Computed values

1. orthorhombic Al5PtV6 (Immm): r2SCAN occupation n_3d per V atom 4.0, occupied V 3d band center relative to the Fermi level -1.72 eV, occupation n_5d per Pt atom 9.0, occupied Pt 5d band center relative to the Fermi level -4.15 eV, occupation n_3p per Al atom 2.4, occupied Al 3p band center relative to the Fermi level -3.61 eV
2. triclinic AlCa2F9Pb (P-1): r2SCAN+rVV10 occupation n_2p per F atom 5.7, VBM-referenced center of mass of the occupied F 2p partial DOS -2.26 eV
3. orthorhombic PdSSb (Pca21): r2SCAN occupation n_3p per S atom 4.6, occupied S 3p band center relative to the Fermi level -4.00 eV
4. rhombohedral AgAsF6 (silver hexafluoroarsenate) (R-3): r2SCAN occupation n_2p per F atom 5.6, VBM-referenced center of mass of the occupied F 2p partial DOS -4.33 eV
5. Ce2Cu5Zn2 (R-3m): r2SCAN occupation n_3d per Zn atom 9.9, occupied Zn 3d band center relative to the Fermi level -7.38 eV
6. monoclinic Pt2Rh2Ti3 (C2/m): r2SCAN occupation n_3d per Ti atom 2.8, occupied Ti 3d band center relative to the Fermi level -2.64 eV, occupation n_4d per Rh atom 8.3, occupied Rh 4d band center relative to the Fermi level -3.18 eV, occupation n_5d per Pt atom 8.9, occupied Pt 5d band center relative to the Fermi level -4.01 eV
7. Ba2Ta5O9 (P4/mmm): r2SCAN occupation n_5p per Ba atom 5.9, occupied Ba 5p band center relative to the Fermi level -14.29 eV, occupation n_5d per Ta atom 3.2, occupied Ta 5d band center relative to the Fermi level -4.40 eV, occupation n_2p per O atom 5.0, occupied O 2p band center relative to the Fermi level -6.47 eV
8. PdGa2Al (Cmcm): r2SCAN occupation n_3p per Al atom 1.7, occupied Al 3p band center relative to the Fermi level -4.38 eV
9. trigonal CGaMnNb (P-3m1): r2SCAN occupation n_4d per Nb atom 4.1, occupied Nb 4d band center relative to the Fermi level -3.41 eV, occupation n_3d per Mn atom 5.6, occupied Mn 3d band center relative to the Fermi level -2.93 eV, occupation n_4s per Ga atom 1.2, occupied Ga 4s band center relative to the Fermi level -6.60 eV
10. rhombohedral BrPSrZn (R-3m): r2SCAN+rVV10 occupation n_3d per Zn atom 10, VBM-referenced center of mass of the occupied Zn 3d partial DOS -6.84 eV, occupation n_3p per P atom 4.8, VBM-referenced center of mass of the occupied P 3p partial DOS -2.25 eV, occupation n_4p per Br atom 5.7, VBM-referenced center of mass of the occupied Br 4p partial DOS -2.99 eV
11. triclinic CaCoO3 (P-1): r2SCAN+U occupation n_3d per Co atom 6.9, VBM-referenced center of mass of the occupied Co 3d partial DOS -3.38 eV, occupation n_2p per O atom 5.0, VBM-referenced center of mass of the occupied O 2p partial DOS -2.42 eV
12. monoclinic C4H8Cl4O2Re (C2/c): r2SCAN+rVV10 occupation n_2p per O atom 4.4, VBM-referenced center of mass of the occupied O 2p partial DOS -4.57 eV, occupation n_3p per Cl atom 5.3, VBM-referenced center of mass of the occupied Cl 3p partial DOS -2.39 eV
13. tetragonal Cu2InTi2 (P4/mbm): r2SCAN occupation n_3d per Ti atom 3.0, occupied Ti 3d band center relative to the Fermi level -1.84 eV, occupation n_3d per Cu atom 9.6, occupied Cu 3d band center relative to the Fermi level -3.81 eV, occupation n_5s per In atom 1.2, occupied In 5s band center relative to the Fermi level -6.48 eV
14. tetragonal Al2F11Sr2Tl (I4/mmm): r2SCAN occupation n_6s per Tl atom 1.9, VBM-referenced center of mass of the occupied Tl 6s partial DOS -0.94 eV, occupation n_6p per Tl atom 0.3, VBM-referenced center of mass of the occupied Tl 6p partial DOS -2.93 eV, occupation n_3p per Al atom 0.5, VBM-referenced center of mass of the occupied Al 3p partial DOS -3.93 eV
15. tetragonal Ag4LaZn8 (I4/mmm): r2SCAN occupation n_3d per Zn atom 10, occupied Zn 3d band center relative to the Fermi level -7.46 eV
16. tetragonal Al4Gd2Ge2Pt (I4/mmm): r2SCAN occupation n_3p per Al atom 2.0, occupied Al 3p band center relative to the Fermi level -4.61 eV, occupation n_4s per Ge atom 1.3, occupied Ge 4s band center relative to the Fermi level -9.02 eV, occupation n_4p per Ge atom 3.0, occupied Ge 4p band center relative to the Fermi level -3.18 eV
17. orthorhombic Gd2InNi2 (Cmmm): r2SCAN occupation n_5d per Gd atom 2.2, occupied Gd 5d band center relative to the Fermi level -2.24 eV, occupation n_4f per Gd atom 7.1, occupied Gd 4f band center relative to the Fermi level -5.11 eV, occupation n_3d per Ni atom 8.9, occupied Ni 3d band center relative to the Fermi level -1.88 eV
18. tetragonal Bi2CaMg (P4/nmm): r2SCAN+rVV10 occupation n_6s per Bi atom 1.9, occupied Bi 6s band center relative to the Fermi level -10.87 eV, occupation n_6p per Bi atom 4.2, occupied Bi 6p band center relative to the Fermi level -2.41 eV
19. tetragonal Ni8P (I4/mmm): r2SCAN occupation n_3d per Ni atom 8.8, occupied Ni 3d band center relative to the Fermi level -2.25 eV, occupation n_3p per P atom 3.8, occupied P 3p band center relative to the Fermi level -6.04 eV
20. tetragonal Nb7O9Sr (P4/mmm): r2SCAN occupation n_4d per Nb atom 3.5, occupied Nb 4d band center relative to the Fermi level -3.67 eV, occupation n_2p per O atom 4.9, occupied O 2p band center relative to the Fermi level -6.30 eV
21. La4NiAl12 (Im-3m): r2SCAN occupation n_5d per La atom 2.8, occupied La 5d band center relative to the Fermi level -2.37 eV, occupation n_4f per La atom 0.1, occupied La 4f band center relative to the Fermi level -1.44 eV, occupation n_3d per Ni atom 8.9, occupied Ni 3d band center relative to the Fermi level -2.18 eV
22. cubic Fe6GeY12 (Im-3): r2SCAN occupation n_4d per Y atom 2.1, occupied Y 4d band center relative to the Fermi level -1.50 eV, occupation n_3d per Fe atom 6.8, occupied Fe 3d band center relative to the Fermi level -2.24 eV, occupation n_4s per Ge atom 1.5, occupied Ge 4s band center relative to the Fermi level -8.28 eV
23. triclinic K2MgMo2O8·2H2O (P-1): r2SCAN occupation n_1s per H atom 0.3, VBM-referenced center of mass of the occupied H 1s partial DOS -6.35 eV
24. orthorhombic EuMgNa2Sb2 (Pmc21): r2SCAN+rVV10 occupation n_5d per Eu atom 1.6, occupation n_4f per Eu atom 6.9, VBM-referenced center of mass of the occupied Eu 4f partial DOS -0.23 eV, occupation n_5s per Sb atom 1.6, VBM-referenced center of mass of the occupied Sb 5s partial DOS -9.41 eV, occupation n_5p per Sb atom 4.4